Calculations on In2Sc5N7 (#71) (Immm order with 29% unlike pairs) with PBEsol yield an energy measured from that of the Immm ordering with an unlike-pair fraction of 48% of -12.22 meV/atom.